Calculated properties

When the aqueous cleavage of the Ge-O bond of Ge(OGeH3)(OH)2-OGeH3 (a cluster model of GeO2) by HF2⁻ (3 further explicit waters, etchant at 1 mol/L, associative path) is calculated with ωB97M-V/SMD//B3LYP-D4 (remark: this method missed its lab check), the electronic energy of the post-reactive complex measured from the reactants at infinite separation is -92.9 kJ mol⁻¹.
When the aqueous cleavage of the Ti-O bond of Ti(OH)3-OTi(OH)3 (a cluster model of TiO2) by HF (no further explicit waters, etchant at 1 mol/L, a path on which the metal first binds the new group) is calculated with ωB97M-V/SMD//B3LYP-D4 (remark: this method missed its lab check; includes the metal's uptake of water; the metal may hold too few waters; forms with a further bridge, which can be much lower, were left out), the electronic energy of the post-reactive complex measured from the reactants at infinite separation is -59.3 kJ mol⁻¹.
When the aqueous cleavage of the Si-O bond of Si(OH)2F-OSi(OH)3 (a cluster model of SiO2) by H3PO4 (1 further explicit water, etchant at 1 mol/L, associative path) is calculated with ωB97M-V/SMD//B3LYP-D4 (remark: this method missed its lab check), the electronic energy of the post-reactive complex measured from the reactants at infinite separation is -50.9 kJ mol⁻¹.
When the aqueous cleavage of the Ge-O bond of Ge(GeH3)(OH)2-OGeH3 (a cluster model of germanium's native oxide) by H2O2 (keeping its O-O bond) (explicit solvation by 3 further H2O, 1 mol dm⁻³ etchant, by an associative mechanism) is calculated with ωB97M-V/SMD//B3LYP-D4 (remark: this method missed its lab check), the electronic energy of the post-reactive complex measured from the reactants at infinite separation is -30.4 kJ mol⁻¹.
We ran ωB97M-V/SMD//B3LYP-D4 on the aqueous cleavage of the Ge-O bond of Ge(GeH3)2(OH)-OGeH3 (a cluster model of germanium's native oxide) by H3PO4 (3 further explicit waters, etchant at 1 mol/L, associative path) (remark: this method missed its lab check) and found that its electronic energy of the post-reactive complex measured from the reactants at infinite separation is -72.4 kJ mol⁻¹.